Computed values

diamond-cubic Ge (Fd-3m), N on Ge's site next to a vacancy of Ge, at the measured lattice, charge 0, spin 1/2, about Cs symmetry, nucleus: Ge with 3 Ge at 2.45 to 2.47 Å, with the most spin
functional: HSE06
remark: probably depends on the cell's size; sensitive to the k-mesh; rough, as it's sensitive to the k-mesh; the isotropic part lacks core polarization
⁷³Ge hyperfine principal value A_1 (ordered by increasing magnitude): -155 MHz
⁷³Ge hyperfine principal value A_2 (ordered by magnitude): -155 MHz
largest-magnitude principal value of the ⁷³Ge hyperfine tensor: -205 MHz

α-quartz GeO2 (P3121), F_O-V_O, charge 0, spin 1/2, about C1 symmetry, nucleus: Ge with 3 O at 1.78 to 1.79 Å, with the most spin
functional: HSE06
remark: this charge is never the stable one; the isotropic part lacks core polarization
⁷³Ge hyperfine principal value A_1 (ordered by increasing magnitude): -528 MHz
⁷³Ge hyperfine principal value A_2 (ordered by magnitude): -528 MHz
largest-magnitude principal value of the ⁷³Ge hyperfine tensor: -564 MHz